Compound & Case & Method & Remark & Result \\
\hline
pristine GaAs(110) & etch step *AsH2 + *AsH → *As + AsH3(g) (AsH3 forming from AsH2 and a neighbouring AsH; once the site has reacted with 3 HCl), simulation cell of 1.35 nm² & transition-state theory on rev-vdW-DF2//r²SCAN+rVV10 & not checked against measurements; the initial surface may have a lower form; the products lie above the transition state & log10 rate constant for passage through the transition state (s⁻¹, T = 25 °C) -8.8; log10 rate constant for passage through the transition state (s⁻¹, T = 250 °C) 1.0; log10 rate constant for passage through the transition state (s⁻¹, T = 600 °C) 6.2 \\
gaseous YCl2(OSiMe3) & name: dichloro(trimethylsiloxo)yttrium & ωB97X-D3(BJ) & - & center–ligand internuclear distance R(Y–Cl) 2.462 angstrom; r(Y-O) 1.995 angstrom; angle between two Y–Cl bonds 124 °; bond angle ∠(Cl–Y–O) 118 ° \\
loss of one H atom from adsorbed Ir(CH2CHCH2)3 to the Ir(211) surface, leaving Ir(CH2CHCH2)2(CH2CHCH)* and H*, at a CH2CHCH2 precoverage of 2.2 per nm² & in-plane cell area 1.82 nm² & harmonic transition-state theory on rev-vdW-DF2 & this method missed its lab check on clean surfaces' barriers; may be too fast, as any rise to the separated fragments isn't counted & 200 °C forward rate constant, log10(k/s⁻¹) 11.7; 300 °C forward rate constant, log10(k/s⁻¹) 12.0; 400 °C forward rate constant, log10(k/s⁻¹) 12.2; log10 of the reactive sticking probability at 300 °C, assuming no blocking by the layer 0.0 \\
gaseous SiCl3(OSiH3) & name: trichloro(siloxy)silane & binary-encounter-Bethe (BEB) theory on Hartree-Fock orbitals with an ωB97M-V threshold & this method missed its lab check & maximum total EI cross section 16.2 Å² \\
vitreous ZnSnO3 & reaction Zn-O + H2O → Zn-OH + H-O of one molecule with one Zn-O bond, one representative 2.06 Å bond, the attacked zinc having 5 O neighbours and the leaving O having 2 Sn and 2 Zn neighbours at 104°, 109° and 110° from the bond, at the transition state & r²SCAN+rVV10 & a learned potential made the glass; other bonds change too; the highest of 2 saddles; the H passes by way of another atom; a higher saddle may lie on the way & partial-Hessian imaginary frequency (remaining host atoms fixed) 245 cm^-1; Zn(attacked)–O(leaving) distance 2.51 angstrom; Zn–O distance (attacked atom to the molecule's O) 2.13 angstrom; interatomic distance between the reacting molecule's O and the migrating H 1.55 angstrom; distance d(O–H) between the leaving and transferred atoms 1.03 angstrom \\
amorphous GaZnO_x (Ga/Zn = 2/1) & O atom (bonded to 2 Ga and 1 Zn; 3.41 Å from the defect) at an O vacancy (charge +2; the missing O was bonded to 2 Ga and 1 Zn; nearest metals Zn at 1.9 Å, Ga at 1.9 Å, Ga at 3.0 Å, Zn at 3.3 Å and Ga at 3.5 Å) & r2SCAN meta-GGA & such values missed their lab check; a learned potential made the glass & electric quadrupole coupling constant C_Q of the O-17 nucleus 5.65 MHz; EFG tensor asymmetry 0.79 \\
amorphous In-Zn oxide (In:Zn = 1:2) & H atom (neighbours Zn at 1.75 Å (which has 5 O), Zn at 1.77 Å (4 O); nearest O at 2.44 and 2.54 Å) at an O vacancy with one H 2.0 Å away (charge 0; as H on metal; the missing O was bonded to 2 In and 2 Zn; the metals nearest to the vacant site are Zn at 1.9 Å, In at 2.0 Å, In at 2.2 Å, Zn at 3.0 Å and Zn at 3.3 Å) & HSE06 on r²SCAN geometries & not checked against measurements; a learned potential made the glass; it may ionize in a larger cell; this form is never the stable one in HSE06 & isotropic hyperfine constant A_iso of ¹H 101 MHz; principal ¹H hyperfine coupling constant of least magnitude 98.0 MHz; second-strongest principal hyperfine coupling to the hydrogen-1 nucleus 99.0 MHz; principal ¹H hyperfine coupling constant of greatest magnitude 105 MHz \\
isolated slab with 5 metal-atom layers built from bulk P42/nmc Hf0.5Zr0.5O2 in the (101) orientation & planes indexed in a 3.6 × 3.6 × 5.2 Å lattice, alternating hafnium and zirconium planes, oxygen adatoms bound as peroxide at 4 per 45 Å² on each face & r²SCAN+rVV10 & not checked against measurements; it may have no barrier to the lower form; only metastable & mean Bader charge of peroxide O bound to 3 cations (at the face with the higher vacuum level) -0.79 e \\
reactant complex of the gas-phase protolysis Nb((CH3)3CN)(N(CH3)2)3 + (CH3)2NNH2 → Nb(CH3N(CH3)NH)((CH3)3CN)(N(CH3)2)2 + HN(CH3)2 & spin multiplicity 1 & ωB97M-V//ωB97X-D3(BJ) & not checked against measurements & ΔH_298 with respect to the isolated reactants -41.5 kJ/mol \\
one adsorbed niobium atom at a step with a triangular microfacet (B type) on the (111) surface of platinum & - & r²SCAN+rVV10 & the adatom is metastable, as it's lower once it enters or rearranges the surface; the slab's magnetism may be an artefact & energy change on moving from the terrace to the foot of the step -1.242 eV \\
amorphous InZnO_x (In/Zn = 5/1) & O atom (bonded to 2 In and 1 Zn; 2.13 Å from the defect) at interstitial H (charge -1; as a hydroxyl; nearest metals In at 2.7 Å, In at 2.7 Å, In at 2.9 Å, In at 3.3 Å and In at 3.3 Å) & HSE06 on r²SCAN geometries & such values missed their lab check; a learned potential made the glass; metals trap two of the electrons, and in HSE06 such forms are almost never as stable as charge +1; includes a lasting rearrangement of the glass & electric quadrupole coupling constant C_Q of the O-17 nucleus -4.13 MHz \\
the aqueous cleavage of the Sn-O bond of Sn(OH)3-OSi(OH)3 (a cluster model of a silicate of Sn) by HF with H3O⁺ & 3 further explicit waters, etchant at 1 mol/L, its parts already together, a path on which the metal first binds the new group & r²SCAN-D4/SMD//B3LYP-D4 & this method missed its lab check; the metal has fewer neighbors than in many solids, so may react far more easily than its film; the metal may hold too few waters; ωB97M-V's barriers on metals are below measured ones; forms with a further bridge, which can be much lower, were left out & overall free-energy barrier ΔG‡ (25 °C, largest climb from the reactants or any earlier minimum) 63.3 kJ/mol; base-10 logarithm of the per-bond Eyring rate in s⁻¹ at 25 °C and a pre-associated etchant concentration of 1 mol L⁻¹ 1.7 \\
amorphous In-Ga-Zn oxide (In:Ga:Zn = 5:1:3) & In atom (bonded to 5 O; 2.61 Å from the defect) at an O vacancy holding one H (charge +1; as H on metal; the missing O was bonded to 2 In and 2 Zn; nearest metals In at 1.9 Å, Zn at 2.0 Å, Zn at 2.4 Å, In at 2.6 Å and Ga at 3.5 Å) & r2SCAN meta-GGA & such values missed their lab check, which had only other elements; a learned potential made the glass; the sign means little, as η is near 1 & nuclear quadrupole interaction constant C_Q(¹¹⁵In) 244 MHz; EFG tensor asymmetry 0.95 \\
Al(CH3)3* ⟶ Al(CH3)2* + CH3* on Al/Co-terminated CoAl(110) with a prior CH3 areal density of 6.6 per nm² & in-plane cell area 0.91 nm² & RPBE//rev-vdW-DF2 & this method puts whole depositions too far uphill; the layer rearranges into a higher form than its reference, and a lower one may exist; an adsorbed state may be short-lived & reaction energy with each species adsorbed separately 1.16 eV \\
Ru(0001)-(2×2) with 0.25 ML of O in hcp sites & C atom (bonded to 3 H and N) of intact adsorbed MeNH2, coverage 0.99 × 10¹⁴ cm⁻² & r²SCAN+rVV10 & - & C–H bond length 1.09 angstrom; C–N bond length 1.48 angstrom; perpendicular height above the outermost heavy atom of the adsorbate-free substrate 2.0 angstrom \\
SiO2 on polar-face GaN & O atom (bonded to 1 Si at 1.59 Å and 1 Ga at 1.80 Å with an angle of 126°; 4.1 Å from the defect's centre; 0.9 Å into the amorphous SiO2 from the interface at the Ga face (0001) of GaN) at an N vacancy with added O (charge 0; spin moment 1 μB; 1.4 Å into the GaN from the interface at the Ga face (0001) of GaN) in a stack & HSE06 ΔSCF & atoms' shifts narrowly missed their lab check; one small model of the interface; the mean of any spin-split line & O 1s XPS peak shift toward higher binding energy from the average position inside the amorphous SiO2 before the defect is introduced -1.60 eV \\